Computed values

At the DFT-r2SCAN level, Pd2Pt (space group I4/mmm) shows an ε2 at 0.5 eV excluding the intraband (Drude) term of 77, an ε2 at 0.75 eV excluding the intraband (Drude) term of 56, an ε2 at 1 eV excluding the intraband (Drude) term of 45, an ε2 at 1.25 eV excluding the intraband (Drude) term of 37, an ε2 at 1.5 eV excluding the intraband (Drude) term of 31 and an ε2 at 2 eV excluding the intraband (Drude) term of 18.
At the DFT-r2SCAN level, AlLa2Sn2 (space group Immm) shows an ε2 at 3 eV excluding the intraband (Drude) term of 15 and an ε2 at 5 eV excluding the intraband (Drude) term of 9.1.
According to DFT-r2SCAN, Hf4Ir3Zn (space group I4/mmm) has an ε2 at 3 eV excluding the intraband (Drude) term of 11 and an ε2 at 5 eV excluding the intraband (Drude) term of 14.
At the DFT-r2SCAN level, AuSc2Sn (space group I4/mmm) shows an ε2 at 3 eV excluding the intraband (Drude) term of 13 and an ε2 at 5 eV excluding the intraband (Drude) term of 11.
According to DFT-r2SCAN, Rh3Si2Zn2 (space group R-3m) has an ε2 at 3 eV excluding the intraband (Drude) term of 7.4 and an ε2 at 5 eV excluding the intraband (Drude) term of 8.2.
At the DFT-r2SCAN level, Y6Pd5Pt (space group Cmmm) shows an ε2 at 0.5 eV excluding the intraband (Drude) term of 14, an ε2 at 0.75 eV excluding the intraband (Drude) term of 5.3, an ε2 at 1 eV excluding the intraband (Drude) term of 4.9, an ε2 at 1.25 eV excluding the intraband (Drude) term of 9.1, an ε2 at 1.5 eV excluding the intraband (Drude) term of 12 and an ε2 at 2 eV excluding the intraband (Drude) term of 8.1.
At the DFT-r2SCAN level, AlGa2Zr (space group I-4m2) shows an ε2 at 3 eV excluding the intraband (Drude) term of 29 and an ε2 at 5 eV excluding the intraband (Drude) term of 12.
According to DFT-r2SCAN, PtSnSr (space group Pnma) has an ε2 at 0.5 eV excluding the intraband (Drude) term of 48, an ε2 at 0.75 eV excluding the intraband (Drude) term of 53, an ε2 at 1 eV excluding the intraband (Drude) term of 29, an ε2 at 1.25 eV excluding the intraband (Drude) term of 25, an ε2 at 1.5 eV excluding the intraband (Drude) term of 16 and an ε2 at 2 eV excluding the intraband (Drude) term of 10.
According to DFT-r2SCAN, C2Nb3 (space group R-3c) has an ε2 at 0.5 eV excluding the intraband (Drude) term of 24, an ε2 at 0.75 eV excluding the intraband (Drude) term of 26, an ε2 at 1 eV excluding the intraband (Drude) term of 36, an ε2 at 1.25 eV excluding the intraband (Drude) term of 33, an ε2 at 1.5 eV excluding the intraband (Drude) term of 28 and an ε2 at 2 eV excluding the intraband (Drude) term of 28.
At the DFT-r2SCAN level, InRhZnZr (space group F-43m) shows an ε2 at 0.5 eV excluding the intraband (Drude) term of 0.20, an ε2 at 0.75 eV excluding the intraband (Drude) term of 0.10, an ε2 at 1 eV excluding the intraband (Drude) term of 22, an ε2 at 1.25 eV excluding the intraband (Drude) term of 52, an ε2 at 1.5 eV excluding the intraband (Drude) term of 45 and an ε2 at 2 eV excluding the intraband (Drude) term of 17.
According to DFT-r2SCAN, Au2Ca2Pt (space group C2/m) has an ε2 at 0.5 eV excluding the intraband (Drude) term of 33, an ε2 at 0.75 eV excluding the intraband (Drude) term of 38, an ε2 at 1 eV excluding the intraband (Drude) term of 24, an ε2 at 1.25 eV excluding the intraband (Drude) term of 16, an ε2 at 1.5 eV excluding the intraband (Drude) term of 12 and an ε2 at 2 eV excluding the intraband (Drude) term of 14.
At the DFT-r2SCAN level, HfMoMn4 (space group F-43m) shows an ε2 at 0.5 eV excluding the intraband (Drude) term of 63, an ε2 at 0.75 eV excluding the intraband (Drude) term of 48, an ε2 at 1 eV excluding the intraband (Drude) term of 39, an ε2 at 1.25 eV excluding the intraband (Drude) term of 38, an ε2 at 1.5 eV excluding the intraband (Drude) term of 31 and an ε2 at 2 eV excluding the intraband (Drude) term of 26.
According to DFT-r2SCAN, InO4Pd2 (space group I41/a) has an ε2 at 3 eV excluding the intraband (Drude) term of 5.3 and an ε2 at 5 eV excluding the intraband (Drude) term of 4.5.
According to DFT-r2SCAN, ZrRh4Zn2Sn (space group P4/mmm) has an ε2 at 3 eV excluding the intraband (Drude) term of 16 and an ε2 at 5 eV excluding the intraband (Drude) term of 9.9.
According to r2SCAN+rVV10, GeILa (space group P-3m1) has an ε2 at 0.5 eV excluding the intraband (Drude) term of 23, an ε2 at 0.75 eV excluding the intraband (Drude) term of 27, an ε2 at 1 eV excluding the intraband (Drude) term of 8.9, an ε2 at 1.25 eV excluding the intraband (Drude) term of 7.9, an ε2 at 1.5 eV excluding the intraband (Drude) term of 6.2 and an ε2 at 2 eV excluding the intraband (Drude) term of 7.6.
According to DFT-r2SCAN, RhScZr (space group Cmcm) has an ε2 at 0.5 eV excluding the intraband (Drude) term of 67, an ε2 at 0.75 eV excluding the intraband (Drude) term of 53, an ε2 at 1 eV excluding the intraband (Drude) term of 39, an ε2 at 1.25 eV excluding the intraband (Drude) term of 37, an ε2 at 1.5 eV excluding the intraband (Drude) term of 31 and an ε2 at 2 eV excluding the intraband (Drude) term of 20.